First-principles data

When a (100)-oriented surface of NaRbS (P4/nmm, No. 129) (7.0 Å thick film) is calculated with SCAN, the computed band gap is 2.16 eV.